Computed values

* low-density a-InGaZnO₄ model with ρ = 4.75 g·cm⁻³, O atom (bonded to 2 In and 1 Ga; 3.87 Å from the defect) at an O vacancy holding two H (charge +2; as one H on metal and a hydroxyl; the missing O was bonded to 1 Ga and 2 Zn; nearest metals Ga at 1.8 Å, Zn at 2.5 Å, Zn at 2.8 Å, In at 3.1 Å and Ga at 3.7 Å): HSE06 on r²SCAN geometries (remark: such values missed their lab check; a learned potential made the glass) quadrupole coupling C_Q of ¹⁷O -4.52 MHz
* amorphous indium zinc oxide with an atomic In:Zn ratio of 1:3, O atom (bonded to 4 Zn at 1.90 to 2.12 Å), quenched, defect-free, sample ID 3: r²SCAN with semicore states (remark: such values missed their lab check; a learned potential made the glass) quadrupole coupling C_Q of ¹⁷O -2.16 MHz
* amorphous InGaZnO_x (In/Ga/Zn molar ratio 1/1/2), O atom (bonded to 1 In, 1 Ga and 2 Zn; 3.04 Å from the defect) at an O vacancy (charge 0; the missing O was bonded to 1 Ga and 2 Zn; nearest metals Ga at 1.5 Å, Zn at 1.6 Å, Zn at 1.7 Å, Zn at 3.2 Å and Ga at 3.3 Å): LAK on r²SCAN geometries (remark: such values missed their lab check; a learned potential made the glass) quadrupole coupling C_Q of ¹⁷O 2.91 MHz
* amorphous InGaZnO_x (In/Ga/Zn molar ratio 4/1/1), O atom (of a hydroxyl; neighbours In at 2.12 Å (which has 6 O), In at 2.12 Å (5 O), In at 2.38 Å (6 O); H at 0.978 Å; 0.98 Å from the defect) at interstitial H (charge +1; as a hydroxyl; nearest metals In at 2.3 Å, In at 2.6 Å, Zn at 2.6 Å, In at 2.6 Å and In at 2.8 Å): r2SCAN (remark: such values missed their lab check; a learned potential made the glass) quadrupole coupling C_Q of ¹⁷O -4.89 MHz, field-gradient asymmetry η 0.45